DFT results

TASK on r2SCAN geometries run on P6₃mc phase of GaN with 2.08% of its nitrogen atoms replaced by tellurium (9.2×10²⁰ cm⁻³), regularly spaced neutral dopants, constrained to the pristine r2SCAN cell, no SO coupling (remark: the same calculation in HSE06 missed its lab check) finished: free-carrier optical mass for light polarised along c (rigid-band host, equal electron concentration) = 0.374 m₀, optical effective mass normal to c of the undoped host at the same electron density in the rigid-band approximation = 0.425 m₀
DFT (r2SCAN) run on GaInO4Zn (P2/m), N in an interstitial position (N_i), Ga and Zn ordered in rows, charge +2, C1 symmetry, local vibrational mode: the highest of 3 found about its light atoms (remark: further local modes may be missing) finished: fraction of the mode's kinetic energy localized on the defect's N atom = 0.66, modal KE fraction (O neighbour, 1.34 Å from defect N) = 0.25, modal KE fraction (O neighbour, 1.37 Å from defect N) = 0.08
RPBE on rescaled r2SCAN geometries run on Ag (Fm-3m), freestanding 0.24-nm-thick (111)-oriented thin film, thickness of 1 atomic plane finished: density of states at the Fermi level = 0.271 states/(eV atom)
r2SCAN+rVV10 run on isolated Mo adatom on Cu(100) covered with 0.25 ML of S (remark: the adatom is metastable, as it's lower once it enters or rearranges the surface; functionals disagree on its spin; the added element's arrangement is assumed) finished: nearest-neighbour distance to S at the preferred adsorption site = 2.44 Å, vertical distance above the outermost atom of the clean surface, at the minimum-energy site = 0.55 Å, Bader charge q in the most favorable site = 0.79 e, adatom spin moment magnitude (Hirshfeld) at the preferred adsorption site = 3.10 μB
r2SCAN on r2SCAN+rVV10 geometries run on amorphous HfO2, reaction Hf-O + CH3OH → Hf-OCH3 + H-O of one molecule with one Hf-O bond, at one 2.4 Å bond picked for a low transition state, with the attacked Hf bonded to 6 O, and the leaving O to 4 Hf at angles of 88°, 122° and 132° to the bond (remark: not checked against measurements; a learned potential made the glass; other bonds change too; the search is unsure in glasses with a metal) finished: insertion energy of the intact molecule from the gas phase to a site beside the bond in the empty glass = 0.38 eV
PBE0-D3(BJ)//ωB97X-D3(BJ) run on gas-phase ligand exchange Rh(cod)Cp + Al(CH3)3 → Rh(CH3)(cod) + Al(CH3)2Cp, cod: 1,5-cyclooctadiene (remark: not checked against measurements) finished: ΔH_rxn at 298 K = 147.0 kJ mol⁻¹
r2SCAN ΔSCF on HSE06 geometries run on HfO2/SiO2 on Si(001) (model 2), Hf atom (bonded to 6 O at 1.99 to 2.15 Å; 4.2 Å into the amorphous HfO2 from the SiO2/HfO2 interface nearest the channel's upper face) in a stack (remark: atoms' shifts narrowly missed their lab check; one small model of the interface; a final state kept from drawing electrons into an empty level; the frozen core made Hf's shifts 21% too large in test molecules) finished: Hf 4f core-level shift with respect to the mean binding energy in the a-HfO2 interior = -0.25 eV
r2SCAN+rVV10 run on antipolar Pbca phase of ZrO2 with 6.25% of the cations replaced by Ga, another 6.25% by Sc and 3.12% of the O atoms removed for charge compensation, fully relaxed, single Zr28Ga2Sc2O62 SQS finished: effective coordination number of Ga = 5.5, average bond distance of Ga to its bonded neighbors = 1.996 Å, effective coordination number of Zr = 6.6, average bond distance of Zr to its bonded neighbors = 2.140 Å, effective coordination number of Sc = 6.0, average bond distance of Sc to its bonded neighbors = 2.142 Å
hybrid DFT (HSE06) run on V_O–F complex near the a-SiO2/a-InGaZnO4 interface, 0.7 Å into the a-InGaZnO4 from interface 2 (remark: one site in one model; a lower structure may be missing; includes a wider rearrangement of the stack; not checked against measurements) finished: binding energy of F relative to interstitial F at 3.8 Å into the amorphous SiO2, positive for bound, EF at the a-InGaZnO4 VBM = 0.77 eV
rev-vdW-DF2 run on elementary step B2_ads → 2 B_ads at the Al-terminated Al3Ti(110) surface (remark: this method missed its lab check; the saddle has no imaginary mode on a rigid slab; a lower path, on which other bonds change too, may exist) finished: activation energy from the adsorbed reactant = 2.26 eV
r2SCAN+rVV10 run on wurtzite Ga0.75Sc0.25N with 16.7% Gd on the cation sublattice, zero pressure, one Ga28Sc12Gd8N48 SQS, single-domain state (remark: not checked against measurements) finished: elastic stiffness coefficient c11 (Voigt notation) = 239 GPa, elastic stiffness coefficient c12 (Voigt notation) = 135 GPa, elastic stiffness coefficient c13 (Voigt notation) = 120 GPa, elastic stiffness coefficient c33 (Voigt notation) = 196 GPa, elastic stiffness coefficient c44 (Voigt notation) = 68 GPa
r2SCAN+rVV10 run on Si(100)-(2×1) with two H per dimer, one on each dimer atom, reaction Si-H* + SiH3Me → Si-SiH2Me* + H2 (SiH3Me = methylsilane), 1.18 nm² periodic slab model finished: length of the new Si-Si bond in the product = 2.35 Å
HSE06 (relaxed in HSE06) run on amorphous gallium zinc oxide (2:1 Ga:Zn) with one O replaced by Cl, in place of an O atom that was bonded to two Ga (1.85, 2.03 Å) and two Zn (2.12, 2.15 Å) (remark: a learned potential made the glass; not checked against measurements; one site in one model) finished: reaction energy ΔE for V_O (charge 0) + ½Cl2 → filled site (charge +1) with EF at the conduction band minimum (negative if favourable) = -1.69 eV, reaction energy ΔE for V_O (charge +2) + ½Cl2 → filled site (charge +1) with EF at the conduction band minimum (negative if favourable) = -2.42 eV
r2SCAN+rVV10 run on HCl/hydroxylated β-Ga2O3(010) (HCl coverage 5.8 nm⁻², initial terminal OH 5.8 nm⁻², initial bridging OH 5.8 nm⁻²), in-plane supercell area: 1.37 nm2 (remark: a rebuilt layer, which a real surface needn't reach) finished: mean net atomic charge (Bader) before modification, surface Ga that gains 1 added Cl neighbors = 2.00 e, post-modification mean Bader charge of surface Ga bound to 1 added Cl = 2.01 e, ⟨d(Ga–O)⟩ of the intact back bonds before modification for surface Ga bonded to 1 of the added Cl atoms = 1.939 Å, mean bond distance from surface Ga carrying 1 added Cl to its back-bonded O neighbours, intact bonds, after modification = 1.968 Å
ωB97X-D3(BJ) run on the transition state of the gas-phase ligand exchange TiBr4 + SiH2I2 → TiBr3I + SiH2BrI, singlet path finished: bond-breaking Ti···Br distance = 2.60 Å, Ti-Br Mayer bond order (breaking bond) = 0.63, bond-breaking Si···I distance = 2.71 Å, Si-I Mayer bond order (breaking bond) = 0.64, forming Ti–I bond length = 2.68 Å, Mayer bond order of the forming Ti-I bond = 0.85
DD-PBE0 on HSE06 geometries run on HfO4Zr (Pc), Zr monovacancy (V_Zr), polar orthorhombic phase, Hf and Zr in alternate (001) planes, charge -1, spin 1/2, about C1 symmetry, nucleus: O with 1 O at 1.32 Å and 1 Hf at 2.39 Å, part of the defect and with the most spin (remark: the state is in doubt) finished: a_iso(¹⁷O) = -48.1 MHz, axial component of the ¹⁷O hyperfine tensor, (A∥ − A_iso)/2 = -102 MHz, ¹⁷O quadrupolar coupling constant CQ = 16.6 MHz, Voronoi spin population of the atom = 0.597 electrons
transition-state theory on HSE06-D3(BJ)//r2SCAN+rVV10 run on α-cristobalite SiO2(101) at a single-silanol coverage of 4.9 groups/nm², etch step (*O)2SiF2 + HBr(g) → (*O)SiBrF2 + *OH (HBr breaking the Si-O back bond; once the site has reacted with 1 HF), lateral cell size: 1.63 nm² (remark: r2SCAN+rVV10 missed its lab check on barriers) finished: log10 of the reaction rate per free site in s⁻¹ from the gas phase at 1 Torr and 25 °C = -17.2, log10 of the reaction rate per free site in s⁻¹ from the gas phase at 1 Torr and 250 °C = -9.0, log10 of the reaction rate per free site in s⁻¹ from the gas phase at 1 Torr and 600 °C = -4.6, log₁₀ of the surface reaction rate constant k (s⁻¹) from the adsorbed state at 25 °C = -14.3, log₁₀ of the surface reaction rate constant k (s⁻¹) from the adsorbed state at 250 °C = -3.0, log₁₀ of the surface reaction rate constant k (s⁻¹) from the adsorbed state at 600 °C = 2.9
r2SCAN ΔSCF on r2SCAN+rVV10 geometries run on bare (110)-oriented molybdenum surface, surface Mo atom (bonded to 10 Mo, and to Ti of the adsorbate; level with the adsorbate-free surface's top heavy atom; one of 2 alike) beside the adsorbed product of the step Ti(NMe2)4 → Ti(NMe2)3* + NMe2*, θ = 0.89 nm⁻² (remark: its lab check passed, but had no case like this; the product may have lower forms) finished: binding energy of the Mo 3d5/2 photoemission line (zero at the Fermi level, calibrated using one measured line) = 227.56 eV, ΔEB(Mo 3d5/2) relative to the substrate line = -0.33 eV, Mo 3d5/2 initial-state shift vs. the substrate line = -0.30 eV, final-state component of the Mo 3d5/2 CLS (referenced to the substrate line) = -0.03 eV
optB86b-vdW run on bilayer SnS2 (antiparallel, midway between AbC AcB and AbC BaC), layers pressed together at 1 GPa, registry given from bottom to top, anions as capital letters (remark: not checked against measurements; sensitive to the choice of valence shells) finished: stacking energy (enthalpy) referenced to AbC AcB = 28.92 meV per unit cell, interlayer spacing d (between the facing atomic planes) = 2.922 Å
ωB97M-V//ωB97X-D3(BJ) run on the gas-phase dissociation IrH(PF3)2⁻ → IrH(PF3)⁻ + PF3 (remark: not checked against measurements; includes a large, rough spin-orbit shift) finished: ΔE_diss(0 K) = 1.73 eV
HSE06 on r2SCAN geometries run on In-Zn-O in the amorphous phase (In:Zn at. ratio 2:1), In atom (bonded to 5 O; to 6 O without the defect; 2.07 Å from the defect) at an O vacancy (charge +2; the missing O was bonded to 4 In; nearest metals In at 2.0 Å, In at 2.1 Å, In at 2.3 Å, In at 2.6 Å and In at 3.4 Å) (remark: such values missed their lab check, which had only other elements; a learned potential made the glass) finished: C_Q(¹¹⁵In) = -329 MHz
DFT (r2SCAN) run on amorphous In-Ga-Zn oxide (In:Ga:Zn = 4:2:3), O atom (neighbours In at 2.19 Å (which has 5 O), In at 2.20 Å (5 O), In at 2.27 Å (5 O), In at 2.35 Å (5 O); 2.73 Å from the defect) at an O vacancy holding one H (charge +1; as H on metal; the missing O was bonded to 1 In, 1 Ga and 1 Zn; nearest metals Ga at 2.0 Å, Zn at 2.0 Å, In at 2.2 Å, In at 3.2 Å and In at 3.3 Å) (remark: such values missed their lab check; a learned potential made the glass; includes a lasting rearrangement of the glass) finished: C_Q (e²qQ/h) of ¹⁷O = 2.46 MHz, EFG tensor asymmetry = 0.63
r2SCAN + T-matrix and Boltzmann transport run on corundum (Al2O3), Zn in an interstitial position (Zn_i), q = +2, defect density 1×10²⁰ cm⁻³, without phonon-carrier scattering (remark: this method missed its lab check on dopants that give free carriers; the defect's scattering is probably a little low) finished: average inverse relaxation time for phonon-defect scattering at 2 THz (force-constant change ΔK only) = 0.99 ns⁻¹, average inverse relaxation time for phonon-defect scattering at 3 THz (force-constant change ΔK only) = 5.3 ns⁻¹, average inverse relaxation time for phonon-defect scattering at 4 THz (force-constant change ΔK only) = 18 ns⁻¹, average inverse relaxation time for phonon-defect scattering at 6 THz (force-constant change ΔK only) = 150 ns⁻¹, average inverse relaxation time for phonon-defect scattering at 8 THz (force-constant change ΔK only) = 190 ns⁻¹, average inverse relaxation time for phonon-defect scattering at 12 THz (force-constant change ΔK only) = 190 ns⁻¹
r2SCAN + Boltzmann transport with a constant relaxation time run on Pt5Sr (P6/mmm), r2SCAN-relaxed structure (remark: this method missed its lab check on Hall coefficients for a constant mean free path; the mean Hall coefficient's sign depends on the scattering that is assumed) finished: ordinary low-field Hall coefficient RH for B ∥ a at 295 K (negative for electrons) = 0.518 ×10⁻¹⁰ m³/C, ordinary Hall coefficient R0 in the low-field limit (T = 295 K, H ∥ c, negative for electrons) = 2.41 ×10⁻¹⁰ m³/C, 295 K ordinary Hall coeff. (low field, avg. over directions, − for electrons, + for holes) = 1.15 ×10⁻¹⁰ m³/C